First-principles data

[DD-PBE0 on HSE06 geometries] wurtzite GaN [P63mc], Li on Ga's site next to interstitial Li, charge +1, spin 1, about Cs symmetry, nucleus: Ga with 4 N at 1.92 to 1.94 Å, 1.94 Å from the atom with the most spin, mean of 2 alike: nuclear quadrupole coupling constant (NQCC) of gallium-69 = 13.6 MHz, site spin magnetisation (Voronoi-cell integration) = -0.006 electrons